crystal & symmetry & functional & formation enthalpy [eV/atom] \\
\hline
orthorhombic CdPbAs$_4$P$_{10}$ & Pnma & DFT-r2SCAN & -0.06 \\